Simulation summary

Al₃Fe₃Mn₂ in Immm, orthorhombic was studied in GGA-PBEsol (remark: without LO-TO splitting), where its highest Γ-point phonon frequency equals 433 cm-1. Within HSE, the (11-20) face of ZrCaP₂ in R3m, rhombohedral (t_film = 3.8 Å) is found to have a CBM depth below vacuum of 3.49 eV.